The reaction O-[C3H9Si]* + RuCp2 → O-Ru(C5H5)* + [C3H9Si]C5H5 (RuCp2 = bis(cyclopentadienyl)ruthenium) at a full inhibitor layer of (dimethylamino)trimethylsilane (bound by SiMe3(NMe2) + H* → SiC3H9* + C2H7N; 0.7 per nm²) on methylated amorphous SiO2 (a model of SiOCH), with 2.8 Si-CH3 and 1.4 OH per nm² (1.45 nm² cell, gas at 10 Pa) was studied in transition-state theory on r²SCAN+rVV10 (remark: not checked against measurements; a higher saddle may lie on the way; from a constrained structure, not a true saddle; one patch of a glass that a learned potential made; the slab may have a lower form; with estimated vibrations), where its log10 of the net rate per site in s⁻¹, ignoring competing reactions (150 °C) equals -35.6, its log10 of the net rate per site in s⁻¹, ignoring competing reactions (250 °C) equals -28.7 and its log10 of the net rate per site in s⁻¹, ignoring competing reactions (350 °C) equals -24.2.